DFT results

| crystal | theory | remark | result |
|---|---|---|---|
| the reaction MoHOCl3* + H* → MoOCl3* + H2* on Mo(110) | harmonic transition-state theory on r2SCAN+rVV10//rev-vdW-DF2 | the same calculation in rev-vdW-DF2 missed its lab check on barriers; only an estimate, as no saddle converged | log10 of the forward rate constant in s⁻¹ (200 °C, per site at unit coverages) 3.0; log10 of the forward rate constant in s⁻¹ (300 °C, per site at unit coverages) 5.0; log10 of the forward rate constant in s⁻¹ (400 °C, per site at unit coverages) 6.5; log10 of the backward rate constant in s⁻¹ (300 °C, per site at unit coverages) 9.3 |
| the reaction Ru(C2H5)Cp(CO)2* → Ru(CH3CH)Cp(CO)2* + H* on Ru(0001) | harmonic transition-state theory on r2SCAN+rVV10//rev-vdW-DF2 | the same calculation in rev-vdW-DF2 missed its lab check on barriers | log10 of the forward rate constant in s⁻¹ (200 °C) 11.9; log10 of the forward rate constant in s⁻¹ (300 °C) 12.1; log10 of the forward rate constant in s⁻¹ (400 °C) 12.3; log10 of the backward rate constant in s⁻¹ (300 °C, per site at unit coverages) 3.8; log10 of the reaction probability per collision from the gas (300 °C) 0.0 |